DFT results

Calculations on interstitial C near the interface of SiO2 on 4H-SiC(11-20) (0.7 Å into the amorphous SiO2 from interface 2, bonded to 1 C + 1 O at charge +2, bonded to 1 O + 2 Si at charge -2) with HISS (remark: one site in one model; one charge is only metastable; includes a wider rearrangement of the stack; the defect moves or rebonds away from this site; its depth differs with its charge; the same calculation in HSE06 missed its lab check) yield a Fermi level above the 4H-SiC VBM at which charge states -1 and -2 have equal formation energy of 5.45 eV.